DFT results

ZnCuS₂(112̄0) surface [P3m1], slab thickness = 3.7 Å; DFT-PBEsol; calculated band gap Eg: 0.0 eV
Sr2TiNbO6 [P4/mmm]; DFT-PBEsol; calculated band gap Eg: 0.0 eV
orthorhombic PbCsBr₃(010) surface, slab thickness = 9.1 Å; DFT-HSE06; calculated band gap Eg: 4.1 eV
In₂GaB₃Al₂P₈ [Pm]; PBEsol0; calculated band gap Eg: 1.8 eV
Fe₂Si(001) surface [I4/mmm], slab thickness = 13.2 Å; DFT-r2SCAN; calculated band gap Eg: 0.0 eV
CrB-type TaB(001) surface, slab thickness = 7.9 Å; WC; calculated band gap Eg: 0.0 eV [observed: bulk TaB (Cmcm): band gap 0 eV (a metal, no gap)]
Si₃GeSn₂(010) surface [Cm], 8.2 Å film with H-terminated surfaces; DFT-PBEsol; calculated band gap Eg: 0.8 eV
Sn [Imma], (100) surface, 5.8 Å film; AM05; calculated band gap Eg: 0.0 eV [observed: bulk Sn (α (gray tin)): band gap 0.0 eV]